compound & theory & remark & log10 of an upper bound on the high-pressure rate constant in s⁻¹ (200 °C) & log10 of an upper bound on the high-pressure rate constant in s⁻¹ (300 °C) & log10 of an upper bound on the high-pressure rate constant in s⁻¹ (400 °C) \\
\hline
gas-phase reaction Ni(PF3)3 → Ni(PF3)2 + PF3 & a collision-limit estimate on PBE0-D3(BJ) & not checked against measurements & 1.9 & 4.9 & 6.9 \\
gas-phase reaction W(CO)5(PH3) → W(CO)4(PH3) + CO & a collision-limit estimate on CCSD(T)//PBE0-D3(BJ) & not checked against measurements & -1.9 & 1.6 & 4.1 \\